First-principles data

Compound & System & Functional & Remark & Result \\
\hline
the reaction SiH3OC(CH3)(CHC(CH3)(O))* → SiH2OC(CH3)(CHC(CH3)(O))* + H* on Si-terminated PtSi(011) (axes b < a < c) & - & optB88-vdW//rev-vdW-DF2 & the same calculation in rev-vdW-DF2 missed its lab check & energy of the transition state relative to the gas-phase reactant -2.12 eV \\
SiH3CH3_ads → SiH2CH3_ads + H_ads on silicon-terminated tetragonal MoSi2(112) & - & RPBE//rev-vdW-DF2 & - & energy of the transition state relative to the gas-phase reactant 0.65 eV \\
elementary step MoCl4* → MoCl3* + Cl* on NH-covered Mo(110) with 7.1 preadsorbed NH per nm² & slab area 1.12 × 10⁻¹⁴ cm² per cell & optB88-vdW//rev-vdW-DF2 & the same calculation in rev-vdW-DF2 missed its lab check on clean surfaces' barriers; the layer has a lower arrangement that the search missed; the barrier may be far too high, as the path may not begin at the reactant's lowest pose; the layer rearranges into a higher form than its reference, and a lower one may exist; the search may have missed a lower arrangement of the layer & energy of the transition state relative to the gas-phase reactant -4.33 eV; energy of the transition state less that on the clean surface, both relative to the gas 1.15 eV \\
reaction Ru(dmbd)(CO)3* → Ru(dmbd)(CO)2* + CO* on Ru(0001) & dmbd: 2,3-dimethylbutadiene & optB88-vdW//rev-vdW-DF2 & the same calculation in rev-vdW-DF2 missed its lab check & energy of the transition state relative to the gas-phase reactant -3.36 eV \\
the reaction Rh(acac)3* → Rh(acac)2* + acac* on Si-terminated MnP-type RhSi(011) (axes b < a < c) precovered with 2.5 N(CH3)2 per nm² & 1.58 nm² cell, acac: acetylacetonate & r2SCAN+rVV10//rev-vdW-DF2 & the same calculation in rev-vdW-DF2 missed its lab check on clean surfaces' barriers; a lower path may have been missed; any barrier to entering the layer is left out & energy of the transition state relative to the gas-phase reactant -0.38 eV \\
the reaction SiCl(CH3)3* → Si(CH3)3* + Cl* on Co(0001) & - & RPBE//rev-vdW-DF2 & - & energy of the transition state relative to the gas-phase reactant 1.30 eV \\
the reaction SiCl(CH3)3* → Si(CH3)3* + Cl* on Cu(111) & - & RPBE//rev-vdW-DF2 & - & energy of the transition state relative to the gas-phase reactant 1.72 eV \\
AlH(CH3)2* → AlH(CH3)* + CH3* on acac-precovered, Al-terminated θ-CuAl2(001) (2.2 acac/nm²) & 1.83 nm² cell, acac: acetylacetonate & RPBE//rev-vdW-DF2 & the layer has a lower arrangement that the search missed; the surface itself rearranges; counts from the reactant's rearranged layer; the top lies below the separated reactants or products & energy of the transition state relative to the gas-phase reactant -0.35 eV \\